At the r2SCAN level, Hf$_4$CS(100) (Pnma, No. 62) shows a surface energy per unit area of 1.33 J m-2.
At the r2SCAN level, La$_3$Mg$_3$Ni$_2$Ag(0001) (P$\bar{6}$2m, No. 189) (nonmagnetic calculation) shows a surface energy per unit area of 0.93 J m-2.
According to r2SCAN, CaCo$_2$Si$_2$(001) (I4/mmm, No. 139) (nonmagnetic calculation) has a surface energy per unit area of 1.42 J m-2.
At the r²SCAN+rVV10 level, AcPd$_2$Pb(111) (Fm$\bar{3}$m, No. 225) (remark: perhaps lowered by a distortion) shows a surface energy per unit area of 0.85 J m-2.
According to r2SCAN, the (10-11) surface of Ta6C2N (P-31m) has a surface energy per unit area of 3.12 J m-2.
According to r2SCAN, the (311) surface of RhH (Fm-3m) has a surface energy per unit area of 1.49 J m-2.
At the r2SCAN level, SmVB$_4$(101) (Pbam, No. 55) shows a surface energy per unit area of 2.80 J m-2.
According to PBE, the (0001) surface of LaThRu4 (P-3m1) (another cut) has a surface energy per unit area of 1.34 J m-2.
At the PBE level, the (110) surface of Hf3Os (Pm-3m) shows a surface energy per unit area of 1.23 J m-2.
At the r2SCAN level, Pt$_{13}$Cu$_2$Zn$_5$(001) (P2/m, No. 10) shows a surface energy per unit area of 1.52 J m-2.
At the r2SCAN level, RbAu$_4$Sn$_5$(0001) (P6$_3$/mmc, No. 194) (same facet, different termination) shows a surface energy per unit area of 0.48 J m-2.
At the r²SCAN+rVV10 level, the (10-11) surface of Cd2OCl2 (P-3m1) shows a surface energy per unit area of 0.34 J m-2.